* gaseous Ir(MeCp)(cod), name: (1,5-cyclooctadiene)(methylcyclopentadienyl)iridium: G0W0@ωB97X-D3(BJ)//ωB97X-D3(BJ) (remark: not checked against measurements) binding energy of occupied level 1 (counted from the highest, with levels of like energy grouped) 7.1 eV, binding energy of occupied level 2 (counted from the highest, with levels of like energy grouped) 7.5 eV, binding energy of occupied level 3 (counted from the highest, with levels of like energy grouped) 7.9 eV, binding energy of occupied level 4 (counted from the highest, with levels of like energy grouped) 8.6 eV, binding energy of occupied level 5 (counted from the highest, with levels of like energy grouped) 8.6 eV, binding energy of occupied level 6 (counted from the highest, with levels of like energy grouped) 9.5 eV
* gaseous BMe2Cl, name: chlorodimethylborane: G0W0@ωB97X-D3(BJ)//ωB97X-D3(BJ) binding energy of occupied level 1 (counted from the highest, with levels of like energy grouped) 11.0 eV, binding energy of occupied level 2 (counted from the highest, with levels of like energy grouped) 12.1 eV, binding energy of occupied level 3 (counted from the highest, with levels of like energy grouped) 12.7 eV, binding energy of occupied level 4 (counted from the highest, with levels of like energy grouped) 12.8 eV, binding energy of occupied level 5 (counted from the highest, with levels of like energy grouped) 14.1 eV, binding energy of occupied level 6 (counted from the highest, with levels of like energy grouped) 14.6 eV
* gaseous Ir(SiH3)(CO), name: carbonyl(silyl)iridium: G0W0@ωB97X-D3(BJ)//ωB97X-D3(BJ) (remark: not checked against measurements) binding energy of occupied level 1 (counted from the highest, with levels of like energy grouped) 8.1 eV, binding energy of occupied level 2 (counted from the highest, with levels of like energy grouped) 8.6 eV, binding energy of occupied level 3 (counted from the highest, with levels of like energy grouped) 9.5 eV, binding energy of occupied level 4 (counted from the highest, with levels of like energy grouped) 10.0 eV, binding energy of occupied level 5 (counted from the highest, with levels of like energy grouped) 10.9 eV, binding energy of occupied level 6 (counted from the highest, with levels of like energy grouped) 12.4 eV
* gaseous TiClBr3, name: tribromochlorotitanium: G0W0@ωB97X-D3(BJ)//ωB97X-D3(BJ) (remark: not checked against measurements) binding energy of occupied level 1 (counted from the highest, with levels of like energy grouped) 10.8 eV, binding energy of occupied level 2 (counted from the highest, with levels of like energy grouped) 11.0 eV, binding energy of occupied level 3 (counted from the highest, with levels of like energy grouped) 12.0 eV, binding energy of occupied level 4 (counted from the highest, with levels of like energy grouped) 12.5 eV, binding energy of occupied level 5 (counted from the highest, with levels of like energy grouped) 12.8 eV, binding energy of occupied level 6 (counted from the highest, with levels of like energy grouped) 12.9 eV
* gaseous Ga(Me-amd), name: (N,N'-dimethylacetamidinato)gallium: G0W0@ωB97X-D3(BJ)//ωB97X-D3(BJ) binding energy of occupied level 1 (counted from the highest, with levels of like energy grouped) 7.6 eV
* gaseous CoCp(PMe3), name: (cyclopentadienyl)(trimethylphosphine)cobalt: G0W0@ωB97X-D3(BJ)//ωB97X-D3(BJ) (remark: not checked against measurements) binding energy of occupied level 1 (counted from the highest, with levels of like energy grouped) 6.1 eV, binding energy of occupied level 2 (counted from the highest, with levels of like energy grouped) 6.3 eV, binding energy of occupied level 3 (counted from the highest, with levels of like energy grouped) 6.6 eV, binding energy of occupied level 4 (counted from the highest, with levels of like energy grouped) 6.8 eV, binding energy of occupied level 5 (counted from the highest, with levels of like energy grouped) 6.8 eV, binding energy of occupied level 6 (counted from the highest, with levels of like energy grouped) 7.7 eV
* gaseous GaHF2, name: difluorohydridogallium: G0W0@ωB97X-D3(BJ)//ωB97X-D3(BJ) binding energy of occupied level 1 (counted from the highest, with levels of like energy grouped) 13.5 eV
* gaseous TiHCl2, name: dichlorohydridotitanium: G0W0@ωB97X-D3(BJ)//ωB97X-D3(BJ) (remark: not checked against measurements) binding energy of occupied level 1 (counted from the highest, with levels of like energy grouped) 9.5 eV, binding energy of occupied level 2 (counted from the highest, with levels of like energy grouped) 11.5 eV, binding energy of occupied level 3 (counted from the highest, with levels of like energy grouped) 11.5 eV, binding energy of occupied level 4 (counted from the highest, with levels of like energy grouped) 12.3 eV, binding energy of occupied level 5 (counted from the highest, with levels of like energy grouped) 12.5 eV, binding energy of occupied level 6 (counted from the highest, with levels of like energy grouped) 12.6 eV
* gaseous LaBr3, name: lanthanum tribromide: G0W0@ωB97X-D3(BJ)//ωB97X-D3(BJ) (remark: not checked against measurements) binding energy of occupied level 1 (counted from the highest, with levels of like energy grouped) 10.6 eV, binding energy of occupied level 2 (counted from the highest, with levels of like energy grouped) 11.0 eV, binding energy of occupied level 3 (counted from the highest, with levels of like energy grouped) 11.4 eV, binding energy of occupied level 4 (counted from the highest, with levels of like energy grouped) 11.7 eV, binding energy of occupied level 5 (counted from the highest, with levels of like energy grouped) 22.7 eV, binding energy of occupied level 6 (counted from the highest, with levels of like energy grouped) 23.5 eV
* gaseous In(NH2)(NHtBu)2, name: amidobis(tert-butylamido)indium: G0W0@ωB97X-D3(BJ)//ωB97X-D3(BJ) binding energy of occupied level 1 (counted from the highest, with levels of like energy grouped) 8.1 eV
* gaseous RuMe, name: methylruthenium: G0W0@ωB97X-D3(BJ)//ωB97X-D3(BJ) (remark: not checked against measurements) binding energy of occupied level 1 (counted from the highest, with levels of like energy grouped) 7.2 eV, binding energy of occupied level 2 (counted from the highest, with levels of like energy grouped) 7.4 eV, binding energy of occupied level 3 (counted from the highest, with levels of like energy grouped) 8.7 eV, binding energy of occupied level 4 (counted from the highest, with levels of like energy grouped) 9.4 eV, binding energy of occupied level 5 (counted from the highest, with levels of like energy grouped) 9.5 eV, binding energy of occupied level 6 (counted from the highest, with levels of like energy grouped) 10.6 eV
* gaseous Si(OMe)3(Me-amd), name: (N,N'-dimethylacetamidinato)trimethoxysilane: G0W0@ωB97X-D3(BJ)//ωB97X-D3(BJ) binding energy of occupied level 1 (counted from the highest, with levels of like energy grouped) 8.4 eV, binding energy of occupied level 2 (counted from the highest, with levels of like energy grouped) 9.3 eV, binding energy of occupied level 3 (counted from the highest, with levels of like energy grouped) 10.4 eV, binding energy of occupied level 4 (counted from the highest, with levels of like energy grouped) 10.6 eV, binding energy of occupied level 5 (counted from the highest, with levels of like energy grouped) 10.9 eV, binding energy of occupied level 6 (counted from the highest, with levels of like energy grouped) 11.3 eV
* gaseous NiF, name: nickel monofluoride: G0W0@ωB97X-D3(BJ)//ωB97X-D3(BJ) (remark: not checked against measurements) binding energy of occupied level 1 (counted from the highest, with levels of like energy grouped) 8.9 eV, binding energy of occupied level 2 (counted from the highest, with levels of like energy grouped) 9.4 eV, binding energy of occupied level 3 (counted from the highest, with levels of like energy grouped) 9.8 eV, binding energy of occupied level 4 (counted from the highest, with levels of like energy grouped) 10.3 eV, binding energy of occupied level 5 (counted from the highest, with levels of like energy grouped) 12.4 eV, binding energy of occupied level 6 (counted from the highest, with levels of like energy grouped) 12.5 eV
* gaseous TaCl2I, name: dichloroiodotantalum: G0W0@ωB97X-D3(BJ)//ωB97X-D3(BJ) (remark: not checked against measurements; a ground state's spin is unsure) binding energy of occupied level 1 (counted from the highest, with levels of like energy grouped) 7.4 eV, binding energy of occupied level 2 (counted from the highest, with levels of like energy grouped) 8.6 eV, binding energy of occupied level 3 (counted from the highest, with levels of like energy grouped) 10.2 eV, binding energy of occupied level 4 (counted from the highest, with levels of like energy grouped) 10.7 eV, binding energy of occupied level 5 (counted from the highest, with levels of like energy grouped) 11.4 eV, binding energy of occupied level 6 (counted from the highest, with levels of like energy grouped) 12.7 eV
* gaseous BH2(NH3), name: amminedihydridoboron: G0W0@ωB97X-D3(BJ)//ωB97X-D3(BJ) (remark: not checked against measurements) binding energy of occupied level 1 (counted from the highest, with levels of like energy grouped) 6.1 eV, binding energy of occupied level 2 (counted from the highest, with levels of like energy grouped) 11.2 eV, binding energy of occupied level 3 (counted from the highest, with levels of like energy grouped) 11.5 eV, binding energy of occupied level 4 (counted from the highest, with levels of like energy grouped) 12.8 eV, binding energy of occupied level 5 (counted from the highest, with levels of like energy grouped) 13.2 eV, binding energy of occupied level 6 (counted from the highest, with levels of like energy grouped) 17.3 eV
* gaseous MoCl2(NCMe), name: (acetonitrile)dichloromolybdenum: G0W0@ωB97X-D3(BJ)//ωB97X-D3(BJ) (remark: not checked against measurements) binding energy of occupied level 1 (counted from the highest, with levels of like energy grouped) 8.6 eV, binding energy of occupied level 2 (counted from the highest, with levels of like energy grouped) 9.4 eV, binding energy of occupied level 3 (counted from the highest, with levels of like energy grouped) 9.9 eV, binding energy of occupied level 4 (counted from the highest, with levels of like energy grouped) 11.7 eV, binding energy of occupied level 5 (counted from the highest, with levels of like energy grouped) 12.1 eV, binding energy of occupied level 6 (counted from the highest, with levels of like energy grouped) 12.1 eV
* gaseous NBr2, name: nitrogen dibromide: G0W0@ωB97X-D3(BJ)//ωB97X-D3(BJ) (remark: not checked against measurements) binding energy of occupied level 1 (counted from the highest, with levels of like energy grouped) 10.0 eV, binding energy of occupied level 2 (counted from the highest, with levels of like energy grouped) 10.6 eV, binding energy of occupied level 3 (counted from the highest, with levels of like energy grouped) 10.9 eV, binding energy of occupied level 4 (counted from the highest, with levels of like energy grouped) 11.0 eV, binding energy of occupied level 5 (counted from the highest, with levels of like energy grouped) 11.7 eV, binding energy of occupied level 6 (counted from the highest, with levels of like energy grouped) 13.0 eV
* gaseous TiCp2, name: bis(cyclopentadienyl)titanium: G0W0@ωB97X-D3(BJ)//ωB97X-D3(BJ) (remark: not checked against measurements) binding energy of occupied level 1 (counted from the highest, with levels of like energy grouped) 5.9 eV, binding energy of occupied level 2 (counted from the highest, with levels of like energy grouped) 6.4 eV, binding energy of occupied level 3 (counted from the highest, with levels of like energy grouped) 8.6 eV, binding energy of occupied level 4 (counted from the highest, with levels of like energy grouped) 8.9 eV, binding energy of occupied level 5 (counted from the highest, with levels of like energy grouped) 12.5 eV, binding energy of occupied level 6 (counted from the highest, with levels of like energy grouped) 13.0 eV
* gaseous SnCl3(OAc), name: (acetato)trichlorotin: G0W0@ωB97X-D3(BJ)//ωB97X-D3(BJ) binding energy of occupied level 1 (counted from the highest, with levels of like energy grouped) 11.8 eV
* gaseous ZnMeBr, name: bromo(methyl)zinc: G0W0@ωB97X-D3(BJ)//ωB97X-D3(BJ) binding energy of occupied level 1 (counted from the highest, with levels of like energy grouped) 10.6 eV
* gaseous Ru(C4H6)(CO)3, name: (butadiene)tricarbonylruthenium: G0W0@ωB97X-D3(BJ)//ωB97X-D3(BJ) (remark: not checked against measurements) binding energy of occupied level 1 (counted from the highest, with levels of like energy grouped) 8.3 eV, binding energy of occupied level 2 (counted from the highest, with levels of like energy grouped) 9.2 eV, binding energy of occupied level 3 (counted from the highest, with levels of like energy grouped) 9.4 eV, binding energy of occupied level 4 (counted from the highest, with levels of like energy grouped) 10.1 eV, binding energy of occupied level 5 (counted from the highest, with levels of like energy grouped) 11.8 eV, binding energy of occupied level 6 (counted from the highest, with levels of like energy grouped) 13.3 eV
* gaseous styrene: G0W0@ωB97X-D3(BJ)//ωB97X-D3(BJ) binding energy of occupied level 1 (counted from the highest, with levels of like energy grouped) 8.6 eV, binding energy of occupied level 2 (counted from the highest, with levels of like energy grouped) 9.3 eV, binding energy of occupied level 3 (counted from the highest, with levels of like energy grouped) 10.8 eV, binding energy of occupied level 4 (counted from the highest, with levels of like energy grouped) 12.2 eV, binding energy of occupied level 5 (counted from the highest, with levels of like energy grouped) 12.8 eV, binding energy of occupied level 6 (counted from the highest, with levels of like energy grouped) 13.2 eV
* gaseous GeMe3(OiPr), name: isopropoxytrimethylgermane: G0W0@ωB97X-D3(BJ)//ωB97X-D3(BJ) binding energy of occupied level 1 (counted from the highest, with levels of like energy grouped) 9.5 eV, binding energy of occupied level 2 (counted from the highest, with levels of like energy grouped) 10.4 eV, binding energy of occupied level 3 (counted from the highest, with levels of like energy grouped) 11.0 eV, binding energy of occupied level 4 (counted from the highest, with levels of like energy grouped) 12.7 eV, binding energy of occupied level 5 (counted from the highest, with levels of like energy grouped) 13.0 eV, binding energy of occupied level 6 (counted from the highest, with levels of like energy grouped) 13.7 eV
* gaseous SiH2Et, name: ethyldihydridosilicon: G0W0@ωB97X-D3(BJ)//ωB97X-D3(BJ) (remark: not checked against measurements) binding energy of occupied level 1 (counted from the highest, with levels of like energy grouped) 8.3 eV, binding energy of occupied level 2 (counted from the highest, with levels of like energy grouped) 11.2 eV, binding energy of occupied level 3 (counted from the highest, with levels of like energy grouped) 11.4 eV, binding energy of occupied level 4 (counted from the highest, with levels of like energy grouped) 12.3 eV, binding energy of occupied level 5 (counted from the highest, with levels of like energy grouped) 13.1 eV, binding energy of occupied level 6 (counted from the highest, with levels of like energy grouped) 13.1 eV
* gaseous Se(NMe2)2, name: bis(dimethylamido)selenium: G0W0@ωB97X-D3(BJ)//ωB97X-D3(BJ) binding energy of occupied level 1 (counted from the highest, with levels of like energy grouped) 8.3 eV, binding energy of occupied level 2 (counted from the highest, with levels of like energy grouped) 8.5 eV, binding energy of occupied level 3 (counted from the highest, with levels of like energy grouped) 9.5 eV, binding energy of occupied level 4 (counted from the highest, with levels of like energy grouped) 11.5 eV, binding energy of occupied level 5 (counted from the highest, with levels of like energy grouped) 13.2 eV, binding energy of occupied level 6 (counted from the highest, with levels of like energy grouped) 13.7 eV
* gaseous SiI(NMe2)3, name: tris(dimethylamino)iodosilane: G0W0@ωB97X-D3(BJ)//ωB97X-D3(BJ) binding energy of occupied level 1 (counted from the highest, with levels of like energy grouped) 8.5 eV, binding energy of occupied level 2 (counted from the highest, with levels of like energy grouped) 8.6 eV, binding energy of occupied level 3 (counted from the highest, with levels of like energy grouped) 9.4 eV, binding energy of occupied level 4 (counted from the highest, with levels of like energy grouped) 11.4 eV, binding energy of occupied level 5 (counted from the highest, with levels of like energy grouped) 12.5 eV, binding energy of occupied level 6 (counted from the highest, with levels of like energy grouped) 13.2 eV
* gaseous BMe2(SiMe3), name: dimethyl(trimethylsilyl)borane: G0W0@ωB97X-D3(BJ)//ωB97X-D3(BJ) binding energy of occupied level 1 (counted from the highest, with levels of like energy grouped) 9.2 eV, binding energy of occupied level 2 (counted from the highest, with levels of like energy grouped) 10.7 eV, binding energy of occupied level 3 (counted from the highest, with levels of like energy grouped) 11.5 eV, binding energy of occupied level 4 (counted from the highest, with levels of like energy grouped) 13.5 eV, binding energy of occupied level 5 (counted from the highest, with levels of like energy grouped) 13.9 eV, binding energy of occupied level 6 (counted from the highest, with levels of like energy grouped) 14.2 eV
* gaseous W(O)H, name: hydridooxotungsten: G0W0@ωB97X-D3(BJ)//ωB97X-D3(BJ) (remark: not checked against measurements) binding energy of occupied level 1 (counted from the highest, with levels of like energy grouped) 8.2 eV, binding energy of occupied level 2 (counted from the highest, with levels of like energy grouped) 9.3 eV, binding energy of occupied level 3 (counted from the highest, with levels of like energy grouped) 9.5 eV, binding energy of occupied level 4 (counted from the highest, with levels of like energy grouped) 11.3 eV, binding energy of occupied level 5 (counted from the highest, with levels of like energy grouped) 11.9 eV, binding energy of occupied level 6 (counted from the highest, with levels of like energy grouped) 13.1 eV
* gaseous BMe2(iPr), name: isopropyldimethylborane: G0W0@ωB97X-D3(BJ)//ωB97X-D3(BJ) binding energy of occupied level 1 (counted from the highest, with levels of like energy grouped) 10.3 eV, binding energy of occupied level 2 (counted from the highest, with levels of like energy grouped) 11.0 eV, binding energy of occupied level 3 (counted from the highest, with levels of like energy grouped) 12.2 eV, binding energy of occupied level 4 (counted from the highest, with levels of like energy grouped) 13.4 eV, binding energy of occupied level 5 (counted from the highest, with levels of like energy grouped) 13.7 eV, binding energy of occupied level 6 (counted from the highest, with levels of like energy grouped) 14.0 eV
* gaseous CoF(NH2), name: amidofluorocobalt: G0W0@ωB97X-D3(BJ)//ωB97X-D3(BJ) (remark: not checked against measurements) binding energy of occupied level 1 (counted from the highest, with levels of like energy grouped) 9.7 eV, binding energy of occupied level 2 (counted from the highest, with levels of like energy grouped) 9.9 eV, binding energy of occupied level 3 (counted from the highest, with levels of like energy grouped) 10.3 eV, binding energy of occupied level 4 (counted from the highest, with levels of like energy grouped) 11.0 eV, binding energy of occupied level 5 (counted from the highest, with levels of like energy grouped) 11.7 eV, binding energy of occupied level 6 (counted from the highest, with levels of like energy grouped) 12.0 eV
* gaseous Mo(acac)2, name: bis(acetylacetonato)molybdenum: G0W0@ωB97X-D3(BJ)//ωB97X-D3(BJ) (remark: not checked against measurements) binding energy of occupied level 1 (counted from the highest, with levels of like energy grouped) 6.7 eV, binding energy of occupied level 2 (counted from the highest, with levels of like energy grouped) 7.1 eV, binding energy of occupied level 3 (counted from the highest, with levels of like energy grouped) 7.4 eV, binding energy of occupied level 4 (counted from the highest, with levels of like energy grouped) 8.7 eV, binding energy of occupied level 5 (counted from the highest, with levels of like energy grouped) 9.1 eV, binding energy of occupied level 6 (counted from the highest, with levels of like energy grouped) 9.7 eV
* gaseous Zn(NEtMe)2, name: bis(ethylmethylamido)zinc: G0W0@ωB97X-D3(BJ)//ωB97X-D3(BJ) binding energy of occupied level 1 (counted from the highest, with levels of like energy grouped) 7.8 eV